LiAgLuBiTe4 (P2/m) by r²SCAN => ΔH_mix relative to Li2LuBiTe4 (P2/m) and Ag2LuBiTe4 (P2/m) -11.79 meV per atom